rev-vdW-DF2 predicts that SnGe7Se5Te3 (space group Pm) (+4.5% biaxial strain in the (001) plane) has a maximum distance from Se to its first-shell neighbors of 2.759 Å and a relative change in the (001) interplanar spacing of -2.269 %. DFT-PBEsol gives Li4TeSeO8 (space group Amm2) ((001) plane strained biaxially by +1.5%) a maximum distance from Se to its first-shell neighbors of 1.678 Å and a relative change in the (001) interplanar spacing of -1.274 %. PBE+D3(BJ) gives Sb2Se3 (space group Pnma) (+1% uniaxial strain along [010]) a maximum distance from Se to its first-shell neighbors of 2.797 Å and a mean strain normal to the load axis of -0.337 %. r2SCAN+D3(BJ) predicts that SnSe2 (space group Ibam) (uniaxial [100] strain of +1.5%) has a maximum distance from Se to its first-shell neighbors of 2.553 Å. rev-vdW-DF2 gives PbSeO3 (space group P21/m) (+0.5% uniaxial strain along [100]) a maximum distance from Se to its first-shell neighbors of 1.742 Å and a mean strain normal to the load axis of -0.171 %. PBE+D3(BJ) gives TaPt3Se8 (space group P2/m) ((100) plane strained biaxially by +2.4%) a maximum distance from Se to its first-shell neighbors of 2.623 Å and a relative change in the (100) interplanar spacing of -3.616 %. PBE+D3(BJ) gives InGaSeTe (space group Cm) ((100) plane strained biaxially by -1.5%) a maximum distance from Se to its first-shell neighbors of 2.640 Å and a relative change in the (100) interplanar spacing of 1.089 %. DFT-PBE predicts that příbramite (CuSbSe2) ((010) plane strained biaxially by +2.4%) has a maximum distance from Se to its first-shell neighbors of 2.766 Å and a relative change in the (010) interplanar spacing of -1.330 %. DFT-PBE predicts that kieserite-type MgH2SeO5 (uniaxial [010] strain of +3%) has a maximum distance from Se to its first-shell neighbors of 1.686 Å and a mean strain normal to the load axis of -0.887 %. DFT-r2SCAN gives Pb2SnSeTe2 (space group Cm) ((100) plane strained biaxially by -1.5%) a maximum distance from Se to its first-shell neighbors of 3.301 Å and a relative change in the (100) interplanar spacing of 1.550 %. DFT-r2SCAN gives CdZn2SeTe2 (space group Cm) (+2.4% biaxial strain in the (010) plane) a maximum distance from Se to its first-shell neighbors of 2.703 Å and a relative change in the (010) interplanar spacing of -1.700 %. PBE+D3(BJ) predicts that NbWSe4 (space group C2/m) ((100) plane strained biaxially by +1%) has a maximum distance from Se to its first-shell neighbors of 2.605 Å and a relative change in the (100) interplanar spacing of -0.327 %. DFT-PBEsol predicts that MnSe (space group Cmc21) (uniaxial [010] strain of -2%) has a maximum distance from Se to its first-shell neighbors of 2.469 Å and a mean strain normal to the load axis of 0.665 %. PBE+D3(BJ) predicts that Hf2ZrSe4Te2 (space group C2/m) ((100) plane strained biaxially by +1.5%) has a maximum distance from Se to its first-shell neighbors of 2.700 Å and a relative change in the (100) interplanar spacing of -0.687 %. DFT-PBEsol predicts that K2TlInO2Se2 (space group Pmm2) has a maximum distance from Se to its first-shell neighbors of 2.641 Å. DFT-PBEsol predicts that BiSb3Se2Te4 (space group Cm) ((001) plane strained biaxially by -1.6%) has a maximum distance from Se to its first-shell neighbors of 3.085 Å and a relative change in the (001) interplanar spacing of 1.364 %.